Computed values

According to PBEsol, BaPt3Ge (space group I4mm) (on the lattice of BaAu3Ge) has a density of states N(E) averaged over approximately EF ± 0.2 eV of 0.630 states/eV per atom.
According to PET-OMat-S (machine-learned potential), Tl2In2SbTe3 (space group Imm2) has a ΔEf of -0.17 eV per atom.